Calculated properties

- intermetallic Ti₅WSn₂ (#139): r²SCAN unscreened free-carrier plasma energy ħω_p 3.13 eV, first (lowest) plasmon energy 17.55 eV, solar-weighted absorptance of an optically thick sample 46 %, VLT (10 nm film) 21 %, hyperbolic bandwidth 0.00 eV, mean imaginary dielectric constant ε₂ due to interband transitions at wavelengths of 800 to 2500 nm 33
- CGd₂I (#194): r²SCAN unscreened free-carrier plasma energy ħω_p 2.20 eV, lowest principal unscreened plasma frequency 1.30 eV, first (lowest) plasmon energy 15.28 eV, solar-weighted absorptance of an optically thick sample 67 %, VLT (10 nm film) 60 %, hyperbolic bandwidth 0.00 eV
- intermetallic Zr₂Zn₁₆Ga (#160): r²SCAN unscreened free-carrier plasma energy ħω_p 3.89 eV, lowest principal unscreened plasma frequency 3.76 eV, first (lowest) plasmon energy 13.49 eV, solar-weighted absorptance of an optically thick sample 41 %, VLT (10 nm film) 16 %, hyperbolic bandwidth 0.00 eV
- intermetallic LaMg₄Rh (#51): r²SCAN unscreened free-carrier plasma energy ħω_p 3.50 eV, lowest principal unscreened plasma frequency 2.66 eV, first (lowest) plasmon energy 10.91 eV, plasmonic quality factor −ε_1/ε_2 at 633 nm 0.67, solar-weighted absorptance of an optically thick sample 35 %, VLT (10 nm film) 34 %
- ScTiGa2 (P4/mmm): r²SCAN unscreened free-carrier plasma energy ħω_p 4.34 eV, lowest principal unscreened plasma frequency 3.85 eV, first (lowest) plasmon energy 14.74 eV, solar-weighted absorptance of an optically thick sample 47 %, VLT (10 nm film) 25 %, hyperbolic bandwidth 0.00 eV
- intermetallic TiMnSn (#194): r²SCAN unscreened free-carrier plasma energy ħω_p 4.25 eV, lowest principal unscreened plasma frequency 3.39 eV, first (lowest) plasmon energy 16.05 eV, solar-weighted absorptance of an optically thick sample 48 %, VLT (10 nm film) 26 %, hyperbolic bandwidth 0.00 eV
- copper indium tin selenide (Cu₂InSnSe₄) (#121): r2SCAN+rVV10 unscreened free-carrier plasma energy ħω_p 2.00 eV, lowest principal unscreened plasma frequency 1.27 eV, first (lowest) plasmon energy 0.66 eV, interband absorption onset energy 0.87 eV, transparency window width above the plasmon energy 0.21 eV, solar-weighted absorptance of an optically thick sample 70 %
- Mg5Pd2Zn (Pbam): r²SCAN unscreened free-carrier plasma energy ħω_p 5.94 eV, lowest principal unscreened plasma frequency 5.81 eV, first (lowest) plasmon energy 12.05 eV, plasmonic quality factor −ε_1/ε_2 at 633 nm 1.3, solar-weighted absorptance of an optically thick sample 22 %, VLT (10 nm film) 29 %
- intermetallic LaAl (#63): r²SCAN unscreened free-carrier plasma energy ħω_p 2.58 eV, lowest principal unscreened plasma frequency 1.99 eV, first (lowest) plasmon energy 12.07 eV, plasmonic quality factor −ε_1/ε_2 at 633 nm 0.12, solar-weighted absorptance of an optically thick sample 37 %, VLT (10 nm film) 18 %
- intermetallic BaSrPt₂Ga₂ (#164): r²SCAN unscreened free-carrier plasma energy ħω_p 4.61 eV, lowest principal unscreened plasma frequency 2.75 eV, first (lowest) plasmon energy 11.17 eV, plasmonic quality factor −ε_1/ε_2 at 633 nm 0.45, solar-weighted absorptance of an optically thick sample 39 %, VLT (10 nm film) 40 %
- intermetallic Ca₄RhAu (#123): r²SCAN unscreened free-carrier plasma energy ħω_p 2.65 eV, lowest principal unscreened plasma frequency 2.54 eV, first (lowest) plasmon energy 3.66 eV, transparency window width above the plasmon energy 0.00 eV, plasmonic quality factor −ε_1/ε_2 at 633 nm 0.72, solar-weighted absorptance of an optically thick sample 41 %
- InN₂STi₄ (#187): r²SCAN unscreened free-carrier plasma energy ħω_p 3.65 eV, lowest principal unscreened plasma frequency 2.82 eV, first (lowest) plasmon energy 16.00 eV, plasmonic quality factor −ε_1/ε_2 at 633 nm 0.09, solar-weighted absorptance of an optically thick sample 44 %, VLT (10 nm film) 25 %
- Au3GaAl2 (P21/m): r²SCAN unscreened free-carrier plasma energy ħω_p 5.53 eV, lowest principal unscreened plasma frequency 4.40 eV, first (lowest) plasmon energy 13.19 eV, plasmonic quality factor −ε_1/ε_2 at 633 nm 0.16, solar-weighted absorptance of an optically thick sample 33 %, VLT (10 nm film) 16 %
- magnesium palladium telluride (MgPd₆Te) (#123): r²SCAN unscreened free-carrier plasma energy ħω_p 2.93 eV, lowest principal unscreened plasma frequency 2.54 eV, plasmonic quality factor −ε_1/ε_2 at 633 nm 0.09, solar-weighted absorptance of an optically thick sample 38 %, VLT (10 nm film) 19 %, hyperbolic bandwidth 0.00 eV
- MgRhAgIn (F-43m): r²SCAN unscreened free-carrier plasma energy ħω_p 6.98 eV, first (lowest) plasmon energy 11.99 eV, plasmonic quality factor −ε_1/ε_2 at 633 nm 0.66, solar-weighted absorptance of an optically thick sample 33 %, VLT (10 nm film) 49 %, mean imaginary dielectric constant ε₂ due to interband transitions at wavelengths of 800 to 2500 nm 13
- intermetallic SrAgAu (#62): r²SCAN unscreened free-carrier plasma energy ħω_p 4.31 eV, lowest principal unscreened plasma frequency 3.78 eV, first (lowest) plasmon energy 7.13 eV, plasmonic quality factor −ε_1/ε_2 at 633 nm 0.17, solar-weighted absorptance of an optically thick sample 40 %, VLT (10 nm film) 29 %